With DFT (r2SCAN), we obtain for orthorhombic Mg6Rh5Pd (#65) an avg. Bader vol. (Mg) of 5.2 Å3, an avg. Bader vol. (Rh) of 24.7 Å3 and an avg. Bader vol. (Pd) of 23.9 Å3.
With DFT (r2SCAN), we obtain for Fe5Se4 (I4/m) an avg. Bader vol. (Fe) of 11.0 Å3 and an avg. Bader vol. (Se) of 24.6 Å3.
Calculations on LaRhCuSn2 (P4/nmm) with DFT (r2SCAN) yield an avg. Bader vol. (La) of 23.0 Å3, an avg. Bader vol. (Rh) of 21.3 Å3, an avg. Bader vol. (Cu) of 17.3 Å3 and an avg. Bader vol. (Sn) of 23.1 Å3.
Calculations on orthorhombic SrAu2(SO4)4 (#70) with DFT (r2SCAN) yield an avg. Bader vol. (Sr) of 16.7 Å3, an avg. Bader vol. (Au) of 20.2 Å3, an avg. Bader vol. (S) of 3.6 Å3 and an avg. Bader vol. (O) of 16.2 Å3.
Calculations on Ni2CoSe4 (Imma) with DFT (r2SCAN) yield an avg. Bader vol. (Ni) of 12.2 Å3, an avg. Bader vol. (Co) of 10.1 Å3 and an avg. Bader vol. (Se) of 21.4 Å3.
Calculations on CuNi2Se4 (Fd-3m) with DFT (r2SCAN) yield an avg. Bader vol. (Cu) of 14.8 Å3, an avg. Bader vol. (Ni) of 10.5 Å3 and an avg. Bader vol. (Se) of 23.0 Å3.
Calculations on tetragonal Sr2Pd5Cu2Sb (#127) with DFT (r2SCAN) yield an avg. Bader vol. (Sr) of 16.6 Å3, an avg. Bader vol. (Pd) of 20.1 Å3, an avg. Bader vol. (Cu) of 13.1 Å3 and an avg. Bader vol. (Sb) of 23.1 Å3.
With r2SCAN+rVV10, we obtain for monoclinic BiGaTe (#8) an avg. Bader vol. (Bi) of 43.0 Å3, an avg. Bader vol. (Ga) of 20.2 Å3 and an avg. Bader vol. (Te) of 41.4 Å3.
With DFT (r2SCAN), we obtain for NiAl2S4 (Imma) an avg. Bader vol. (Ni) of 13.2 Å3, an avg. Bader vol. (Al) of 4.5 Å3 and an avg. Bader vol. (S) of 25.0 Å3.
With DFT (r2SCAN), we obtain for tetragonal Zr4RhBi2 (#140) an avg. Bader vol. (Zr) of 17.5 Å3, an avg. Bader vol. (Rh) of 22.5 Å3 and an avg. Bader vol. (Bi) of 37.6 Å3.
With r2SCAN+U, we obtain for trigonal LiMnCrF6 (#163) an avg. Bader vol. (Li) of 3.4 Å3, an avg. Bader vol. (Mn) of 10.1 Å3, an avg. Bader vol. (Cr) of 7.5 Å3 and an avg. Bader vol. (F) of 13.8 Å3.
Calculations on orthorhombic Sc2Pt2CuZn (#72) with DFT (r2SCAN) yield an avg. Bader vol. (Sc) of 10.8 Å3, an avg. Bader vol. (Pt) of 26.8 Å3, an avg. Bader vol. (Cu) of 13.6 Å3 and an avg. Bader vol. (Zn) of 13.2 Å3.